{"compound": "ordered InTe0.5Se0.5", "space_group": "R3m, rhombohedral", "method": "r2SCAN meta-GGA", "crystallographic density Dx [g/cm3]": 5.31, "energy relative to the most stable decomposition products [meV atom⁻¹]": 20, "atomization energy per atom [eV/atom]": 2.96}
{"compound": "Cu2GeSe2S", "space_group": "Cc, monoclinic", "method": "HSE06 hybrid DFT", "atomic volume [Å^3/atom]": 21}
{"compound": "ordered Mg0.4Cd0.2Zn0.4Te", "space_group": "I-4m2, tetragonal", "method": "r2SCAN+rVV10", "elongation of the equilibrium crystal shape": 1, "flatness of the Wulff polyhedron": 1.041, "dominant facet family's share of the equilibrium crystal shape (ECS) area [%]": 62, "average surface energy of the equilibrium crystal shape [J/m^2]": 0.43, "formation energy of a 5 nm nanoparticle [eV/atom]": -0.603, "sphericity of the Wulff shape": 0.92}
{"compound": "YCuSb2", "space_group": "P4/nmm", "method": "r2SCAN+rVV10", "contribution of {001} to the surface area of the equilibrium crystal shape (ECS) [%]": 7.7}